compound & space group & system & theory & remark & result & measured \\
\hline
Y$_{2}$Pt$_{2}$Sn(100) & P4/mbm, no. 127 & d$_{slab}$ = 11.4 Å & HSE06 & doubtful & density of states within about 0.2 eV of the Fermi level 0.375 states/eV per atom & - \\
La$_{3}$CoGa$_{3}$Ge$_{2}$ & P31m, no. 157 & - & PBEsol & - & density of states within about 0.4 eV of the Fermi level 0.506 states/eV per atom; largest spin moment on one atom 0.000 μB & - \\
Ag$_{2}$TeS(100) & Cmc2$_{1}$, no. 36 & d$_{slab}$ = 4.4 Å & LDA & doubtful: it includes the strain energy of another functional's geometry & surface energy 0.48 J/m2 & - \\
InAl$_{5}$Sb$_{6}$ & Pm, no. 6 & Ti$_{Al}$ (site 3 of 5), on 1 of 10 sublattice sites & PBEsol+SOC & - & net spin moment of the cell 1.002 μB; largest spin moment on one atom 0.823 μB; largest orbital moment on one atom, in size 0.031 μB & - \\
LaIrNi$_{2}$ & R3m, no. 160 & - & PET-OMat-S (machine-learned potential) & - & shear modulus (Hill average) 29.66 GPa; Young's modulus (Hill average) 80.85 GPa; elastic constant C11 212.4 GPa; elastic constant C12 70.48 GPa; elastic constant C13 45.91 GPa; elastic constant C33 154.2 GPa & - \\
Ga5Sb3Se3 & Pmm2 & - & r2SCAN & - & density 5.106 g/cm³; mean distance to the nearest neighbour 2.477 Å; lattice constant a 4.163 Å; lattice constant b 12.41 Å; lattice constant c 5.983 Å; mean distance from Ga to its 4 nearest neighbours 2.564 Å & - \\
Co3Rh2PtNi2 & Cm & - & PBEsol & - & density of states within about 0.4 eV of the Fermi level 1.320 states/eV per atom; spin polarisation near the Fermi level -31.22 %; largest spin moment on one atom 1.890 μB; energy of mixing from Co5PtNi2 and Rh5PtNi2 in the Cm structure 14.70 meV/atom & - \\
Ba$_{3}$Mg$_{3}$Au$_{6}$ZnCd$_{2}$ & C2, no. 5 & - & PBEsol & - & volume 24.3 Å³/atom & - \\
CrPt$_{5}$(110) & P4/mmm, no. 123 & d$_{slab}$ = 7.7 Å & r2SCAN & - & magnetic moment 0.48 μB/atom & - \\
infinite-layer CaCuO$_{2}$ & - & Cd$_{Cu}$, on 1 of 8 sublattice sites & PBEsol & - & substitution energy 0.42 eV & - \\
karrooite (MgTi2O5) & Cmcm & V substituting for Mg, 1 in 6 & HISS & doubtful: the moment doesn't fit the electron count, so bands are partly filled on this k-mesh & calculated widest gap near the Fermi level 3.733 eV; calculated gap between filled and empty levels 0.000 eV; net spin moment of the cell 2 μB; largest spin moment on one atom 1.637 μB & undoped MgTi2O5 (pseudobrookite, Cmcm): band gap = 3.4 eV \\
LuHOS & P2$_{1}$/m, no. 11 & - & r2SCAN & - & bulk modulus 80 GPa & - \\